First-principles data

[DFT-PBEsol] thenardite-type Cd2SiO4(0 0 1) surface, 14.8 Å thin film: VBM depth below vacuum = 6.8 eV
[DFT-r2SCAN] CuCdAlTe3(0 1 0) surface in #8, 4.3 Å thin film: VBM depth below vacuum = 5.1 eV
[N12-SX] BaTiF6, (11-20) film, about 7 Å thick, with H for the outermost F: VBM depth below vacuum = 7.3 eV
[r²SCAN+D3(BJ)] CaZnO2(10-10) surface in #152, 15.7 Å thin film: VBM depth below vacuum = 4.7 eV
[HISS] InAl2B2As5(11-20) surface in #160, 7.6 Å thin film: VBM depth below vacuum = 5.8 eV
[DFT-PBEsol] CsMnVCl6 in P312, (11-20) surface, 9.5 Å film: VBM depth below vacuum = 5.3 eV
[rev-vdW-DF2] BiSbSeTe2 in R3m, sheet, 1 layer (remark: doubtful): VBM depth below vacuum = 5.8 eV
[rev-vdW-DF2] CdZn4SeTe4 in Imm2, (100) surface, 8.6 Å film: VBM depth below vacuum = 5.4 eV
[DFT (LDA)] ScInSe2 in R-3m, (11-20) surface, 5.8 Å film: VBM depth below vacuum = 4.5 eV
[DFT (LDA)] CoAsTe(0 0 1) surface in #198, 14.8 Å thin film: VBM depth below vacuum = 4.9 eV
[DFT-r2SCAN] ordered Cd0.8Zn0.2S0.2Se0.8(11-20) surface in #160, 4.2 Å thin film: VBM depth below vacuum = 6.1 eV
[PBE0@PBE] 6H-PbI2 in #156, 2D form, 3-layer: VBM depth below vacuum = 7.1 eV
[DFT-HSE06] CaCl2, thin film exposing the (101) face, ca. 14 Å thick: VBM depth below vacuum = 8.2 eV
[DFT (LDA)] MgGaAs(1 0 0) surface in #5, 7.4 Å thin film: VBM depth below vacuum = 4.6 eV
[HISS+SOC] WTiO4(0 0 1) surface in #4, 5.1 Å thin film: VBM depth below vacuum = 7.4 eV
[DFT-HSE06] FrLiZnPo2(1 0 0) surface in #119, 9.1 Å thin film: VBM depth below vacuum = 4.6 eV
[r²SCAN+D4] LaBrI2(0 1 0) surface in #11, 11.4 Å thin film: VBM depth below vacuum = 6.2 eV
[DFT-PBEsol] Ca2CdSb2 in Pnma, (010) surface, 9.2 Å film: VBM depth below vacuum = 4.1 eV
[DFT-PBEsol] InAlBP3(1 1 0) surface in #31, 10.5 Å thin film: VBM depth below vacuum = 4.9 eV
[PBEsol+D3] Hg3SeTe2 in I-4m2, (100) surface, 9.1 Å film: VBM depth below vacuum = 4.9 eV
[DFT-PBEsol] Pb3Sn3SeTe5(1 1 0) surface in #10, 7.7 Å thin film: VBM depth below vacuum = 4.8 eV
[DFT-r2SCAN] K2MgGeSe4(1 0 0) surface in #121, 11.9 Å thin film: VBM depth below vacuum = 6.0 eV
[TM] Sr2BiI, (11-20) film, about 10 Å thick (on the ordered crystal's own axes), with Sb for the outermost Bi: VBM depth below vacuum = 3.7 eV
[vdW-DF2] K2CdSbH(1 0 0) surface in #11, 21.2 Å thin film: VBM depth below vacuum = 2.7 eV